Calculated properties

1. Cu (Fm-3m), neutral C in an interstitial position (C_i), 27 atoms per supercell: GGA-PBEsol electronic density of states near the Fermi level (within about 0.4 eV) 0.318 states/eV per atom
2. Mo3S4Se2 (Cm): MACE-MPA-0+D3(BJ) (machine-learned potential) average volume per atom 19 Å^3/atom
3. Al2PSb (Cm), (010) surface, 6.2 Å film: PET-MAD-S 1.6 (machine-learned potential) surface energy γ 0.8 J m-2
4. In3Sb3SeTe2S6 (Cm): PBE+D3 ΔH_f -0.4 eV per atom
5. Ta2NbGe6 (C222): PET-OMAD-S (machine-learned potential) average volume per atom 16 Å^3/atom
6. Ga4AlP5 (Imm2), (100)-oriented surface, 3.9 Å thick: revPBE conduction band minimum below the vacuum level 3.6 eV
7. PbAs2O6 (P-31m): SevenNet-0 (machine-learned potential) elastic stiffness constant C44 36.36 GPa, Poisson's ratio (Voigt–Reuss–Hill average) 0.298, isotropic aggregate V_P 5.178 km/s, aggregate shear-wave velocity V_S 2.776 km/s, Debye temperature from elastic wave velocities 389.8 K
8. InFe3O6 (R3), neutral Fe vacancy (site 2 of 3), 40-atom cell: PBE+U (remark: doubtful) theoretical max. energy gap near E_F 0.729 eV
9. ScAlN2 (P4/mmm): PET-MAD-S 1.6+D3(BJ) (machine-learned potential) ΔH_f -1.8 eV per atom
10. MgZnCl4 (C2/m), 2D slab, 4 layers thick: PBE+D3(BJ) ionization energy 7.9 eV
11. RbAgO (I4/mmm), Co-for-Ag substitution (Co_Ag), 1/12 substitution: r2SCAN meta-GGA (remark: doubtful) total magnetization of the cell 2 Bohr magnetons
12. TaNbO5 (Pm), neutral Ta interstitial, 28-atom cell: DFT-LDA largest displacement magnitude among host-lattice atoms 0.878 angstrom
13. VMoW2O10 (Cm): HSE03 magnetic moment per atom 0.2 μ_B/atom
14. zinc-blende SiGe (F-43m): r2SCAN meta-GGA a-axis lattice constant 5.558 angstrom
15. TaIrSi (Pnma), (010)-oriented surface, 3.8 Å thick: MACE-MPA-0 (machine-learned potential) surface energy γ 2.4 J m-2
16. In2SeS (R3m), 2D slab, 1 monolayer: PBE+D3 (remark: doubtful: it includes the strain energy of another functional's geometry) ΔH_f -0.5 eV per atom
17. CdO (Fm-3m): PBEsol+D3(BJ) electronic density of states near the Fermi level (within about 0.4 eV) 0.299 states/eV per atom
18. AuAg3, (111)-oriented film, thickness ~10 Å, Zn replacing the outermost Ag atoms: GGA-PBE average nearest-neighbor distance ⟨d_NN⟩ 2.830 angstrom, height difference Δz between the highest and lowest atoms 7.307 angstrom, nearest-neighbor distance between a substituted site and the rest of the film 2.772 angstrom
19. AgAl (R-3m), (11-20)-oriented surface, 7.4 Å thick: DFT-LDA surface energy γ 1.1 J m-2
20. HfZrSe4 (P-3m1), Br-for-Se substitution (Br_Se) (site 1 of 4), 1/24 substitution: rev-vdW-DF2 (remark: doubtful: the moment doesn't fit the electron count, so bands are partly filled on this k-mesh) total magnetization of the cell 0.547 Bohr magnetons, largest on-site spin moment 0.094 Bohr magnetons
21. SnSi5C4Ge2 (P1): DFT-LDA electronic density of states near the Fermi level (within about 0.4 eV) 0.165 states/eV per atom
22. Zr2SiGe (P21/m), (010)-oriented surface, 7.7 Å thick: DFT-LDA (remark: doubtful: it includes the strain energy of another functional's geometry) surface energy γ 2.0 J m-2
23. wurtzite HgS, Cu-for-Hg substitution (Cu_Hg), 1/18 substitution: r2SCAN meta-GGA (remark: doubtful: it includes the strain energy of another functional's geometry) ΔE_sub 0.3 eV
24. Ta3Ga2 (P4/mbm): r2SCAN meta-GGA electronic density of states near the Fermi level (within about 0.4 eV) 0.317 states/eV per atom
25. HfZr2N3 (Immm), (001) surface, 9.6 Å film: vdW-DF-cx work function φ 2.3 eV
26. hexagonal diamond (C), (0001)-oriented surface, 14.6 Å thick hydrogen-passivated film: GGA-PBEsol ionization energy 3.1 eV
27. AlB2-type NbB2, Mo-for-Nb substitution (Mo_Nb), 1/8 substitution: r2SCAN+D3(BJ)-ATM electronic density of states near the Fermi level (within about 0.4 eV) 0.311 states/eV per atom
28. CrB-type CaSi (Cmcm): r2SCAN meta-GGA (remark: doubtful) Fermi velocity averaged over the Fermi surface 3.705 10⁵ m/s
29. Ga4AlAs5 (I-4), neutral Al vacancy (V_Al), 40 atoms per supercell: AM05 theoretical max. energy gap near E_F 0.585 eV, theoretical energy separation between the highest filled and lowest empty states 0.000 eV [observed: Al0.2Ga0.8As (alloy, F-43m): band gap 1.7 eV (film, host layers of quantum well solar cell)]
30. InGa3S4 (P3m1), Br substituting for S (site 3 of 4), 1 in 16: r2SCAN+D3(BJ) ΔE_sub 1.0 eV
31. SnC3Si12 (P3m1): MACE-MPA-0 (machine-learned potential) elastic stiffness constant C44 29.95 GPa, highest Γ-point phonon frequency of the simulation cell 581.3 1/cm, ΔE_mix vs. P3m1 SnSi3 and P3m1 CSi3 56.37 meV/atom
32. Ru, (10-10)-oriented film, thickness ~9 Å, Ni replacing the outermost Ru atoms: GGA-PBE average nearest-neighbor distance ⟨d_NN⟩ 2.579 angstrom, height difference Δz between the highest and lowest atoms 7.333 angstrom, nearest-neighbor distance between a substituted site and the rest of the film 2.531 angstrom